Computed values

| compound | space group | functional | lowest optical-branch frequency at the BZ center (negative for an imaginary mode) [1/cm] |
|---|---|---|---|
| USi$_{3}$ | Pm-3m | HSE | 190.4 |